formula	space group	system	theory	remark	result	experiment
Cu5 La4 Sb8	P4mm	-	r2SCAN	-	ΔEf -0.76 eV per atom	-
Co2 Fe1 Sc1	Fm-3m	j: 0.1, double counting: fixed, bands: r2scan, kelvin: 600	r2SCAN+DMFT at 600 K with J = 0.1 eV and a fixed double counting, paramagnetic, with an assumed rate for phonons	-	DMFT-calculated dc resistivity in the PM phase at 600 K 99 μΩ·cm	-
Cu15 Rh2 Sr2	R-3m	-	r2SCAN	-	ratio of the second-largest to the largest principal plasma energy 0.76; flat-surface absorptance averaged over the solar spectrum 33 %; daylight transmittance at a film thickness of 200 nm 0.00 %; −ε1/ε2 at 555 nm 0.51; reflectance (555 nm) 63 %; 555 nm reflectivity contrast between light polarizations 1 points	-
Ba2 Ga3 Sn1	Fmmm	-	r2SCAN	-	shear modulus of elasticity 34 GPa; Young's modulus of elasticity 80 GPa	-
ZnBeGe2N4	I-4	-	r2SCAN	-	ΔEf -0.51 eV per atom	-
Ge2 Ti2 V1	P4/mbm	-	r2SCAN	-	bulk elastic modulus 139 GPa	-
CaLa2Sb2	P4/mbm	(100) surface	r2SCAN+rVV10	-	electron work function 3.10 eV	-
Sr3CaN2Cl2	Cm	-	HSE06 with spin-orbit coupling	-	HSE06 spin splitting at the conduction band minimum 0.000 meV; Eg (HSE06+SOC) 2.97 eV; spin splitting at the top of the valence band with the HSE06 hybrid functional 3 meV; coefficient of the k-linear term in the valence-band-edge spin splitting calculated with HSE06 0.03 eV Å; linear-in-k spin-splitting parameter of the conduction band edge from HSE06 0.00 eV Å; HSE06+SOC band gap indirectness (E_dir − Eg) 0.01 eV	-
Mo1 O3 Y1	Pnma	temperature: 300	PBEsol	without scattering by spins	largest eigenvalue of the κl tensor at 300 K (Peierls–Boltzmann equation, DFT-PBEsol) 3.15 W/(m K); average lattice thermal conductivity of the isotopically pure crystal at 300 K (BTE, PBEsol) 2.61 W/(m K); κL along a at 300 K (PBEsol, phonon BTE) 3.15 W/(m K); κL along b at 300 K (BTE, PBEsol) 2.00 W/(m K); κL along the c axis at 300 K from the phonon BTE with PBEsol 2.66 W/(m K)	-
calcium squarate (CaC4O4)	I4_1/amd	-	r2SCAN	-	shear modulus of elasticity 19 GPa; Young's modulus of elasticity 52 GPa	-
SrSb3O7	Pnma	-	r2SCAN	-	spin polarization P of the electric current (P < 0 for minority spin) 0.00 %; minimum plasma frequency over all directions 0.28 eV; ħω_p (largest principal component) 0.51 eV; ρ0λ 428.2 10⁻¹⁶ Ω m²; product of bulk resistivity and mean free path along the most favourable axis 308.0 10⁻¹⁶ Ω m²; ρλ figure of merit along the least favorable axis 662.9 10⁻¹⁶ Ω m²	-
niobium ditelluride (NbTe2)	P-6m2	-	Meep, on r2SCAN+rVV10	-	365 nm extinction ratio as a wire-grid polarizer 39.0 dB; TM transmittance of the wire-grid polarizer at 365 nm 60 %	-
Ga4 Se7 Sn1	Pc	-	r2SCAN+rVV10	-	net magnetic moment μ 0.00 μB per atom	-
AgSbTe	Pnma	temperature: 300	Boltzmann equation in r2SCAN+rVV10	without scattering by electrons	isotropic average of the lattice thermal conductivity tensor at 300 K (Boltzmann transport, r2SCAN meta-GGA) 1.02 W/(m K); κ_lat along the lowest-conductivity axis (T = 300 K, r2SCAN+rVV10) 0.77 W/(m K); highest-to-lowest directional ratio of lattice thermal conductivity κl at 300 K obtained by solving the BTE with r2SCAN force constants 1.80	-
strontium metavanadate (SrV2O6)	Pbcn	-	strained cells' stresses (r2SCAN)	-	longitudinal modulus M passed to AMSET 164 GPa	-
spinel cobalt rhodite	-	-	r2SCAN	-	atomic volume 11.0 Å³ per atom	-
B2 ScAl	Pm-3m	-	r2SCAN	-	ΔEf -0.47 eV per atom	-
Ba1 Cu1 Sc1 Se3	Cmcm	-	an optimally tuned hybrid (PBE-based)	-	optimally tuned short-range exact-exchange fraction 33.9 %; spread Ω of the Wannier function used in the optimal tuning 2.69 Å²	-
KCuZrS3	Cmcm	(130) surface	r2SCAN	-	surface energy per unit area 0.41 J/m²	-
Li1 Se2 Tl1 Zn1	P3m1	-	r2SCAN	-	net magnetic moment μ 0.00 μB per atom	-
Ba3In2O6	I4/mmm	-	a fit to the RPA's screening (on r2SCAN's bands)	-	inverse screening radius 1.34 Å⁻¹	-
Ba2 Nb5 O9	P4/mmm	-	r2SCAN, from the Fermi surface	-	average Drude plasma frequency 3.05 eV	-
scandium monogermanide (ScGe)	Cmcm	-	r2SCAN	-	minimum plasma frequency over all directions 2.29 eV; ħω_p (largest principal component) 5.79 eV; unscreened plasma frequency along a 2.29 eV; b-axis plasma frequency 3.07 eV; plasma frequency ωp along c 5.79 eV; rms Fermi velocity 5.00 10⁵ m/s	-
tin disulfide (SnS2)	Ibam	-	HSE06+D3	-	computed bandgap energy 3.04 eV	SnS2 (hexagonal, P-3m1): band gap 2.3 eV